Q: What does PET-OMat-S (machine-learned potential) give for Mg3 Ni4 Sr2 Zn3 (Cmmm)?
A: The enthalpy of formation is -0.1 eV atom⁻¹.

Q: What does SOGGA give for Co4 Mn3 Pb1 (P4/mmm)?
A: The enthalpy of formation is 0.2 eV atom⁻¹.

Q: What does HSE06 give for Ga1 K1 Pb1 S4 (I-4)?
A: The enthalpy of formation is -0.6 eV atom⁻¹.

Task: estimate the PBEsol result for Ba2 Bi2 Sn1 (Cmc21).
Answer: enthalpy of formation -0.7 eV atom⁻¹

Q: What does HSE06 give for Co1 Ge1 Mn2 (P4/mmm) (remark: doubtful: it relaxed to a cell whose proportions differ from the given one's by over 8%)?
A: The enthalpy of formation is -0.3 eV atom⁻¹.

Task: estimate the r2SCAN result for Hf4 Mn1 Ru1 (Pmmn).
Answer: enthalpy of formation -0.3 eV atom⁻¹

Q: What does PET-OMat-S (machine-learned potential) give for Co4 Fe4 Mn1 Ni1 (P4mm)?
A: The enthalpy of formation is 0.0 eV atom⁻¹.

Q: What does PBEsol give for Ge1 Sc2 Te4 (I-4m2)?
A: The enthalpy of formation is -0.8 eV atom⁻¹.